Calculated properties

Task: estimate the WC result for Si2GeN4 in No. 74 (remark: doubtful: it includes the strain energy of another functional's geometry).
Answer: alloy formation enthalpy from the Fd-3m parent compounds Ge3N4 and Si3N4 62.97 meV atom⁻¹